monoclinic HfO2, defect pair of Hf-site Nb and O-site S, charge -1, spin 1, on the O site with 3 Hf at a mean 2.08 Å, about C1 symmetry, nucleus: O with 2 Hf at 2.02 to 2.05 Å and 1 Nb at 2.16 Å, 2.16 Å from the atom with the most spin
functional: r2SCAN on HSE06 geometries
remark: in a test radical the isotropic part was over 25% off the all-electron value
¹⁷O A_iso: -1.12 MHz
¹⁷O anisotropic hfi parameter (A∥ − a)/2: -1.40 MHz

sapphire (Al2O3), defect pair of O-site Cl and Al-site Si, charge +1, spin 1/2, about C1 symmetry, nucleus: O with 3 Al at 1.80 to 1.94 Å, 2.42 Å from the atom with the most spin
functional: DD-PBE0 on HSE06 geometries
remark: this charge is never the stable one
¹⁷O A_iso: -72.4 MHz
¹⁷O anisotropic hfi parameter (A∥ − a)/2: -11.1 MHz
nuclear quadrupole coupling constant of ¹⁷O: 2.44 MHz
local spin population from Voronoi analysis: 0.082 electrons